Computed values

Crystal  Space group  Functional  ρ [g cm⁻³]
Sr$_{2}$YFe$_{2}$AlO$_{7}$  Ima2  r²SCAN+U  4.91
Sb$_{3}$O$_{2}$F$_{5}$  P2/c  r²SCAN+rVV10  5.01
La$_{2}$Bi$_{2}$OS$_{4}$F  P$\bar{4}$m2  DFT (r2SCAN)  6.46
Ba$_{6}$SrPt  C2/m  DFT (r2SCAN)  3.86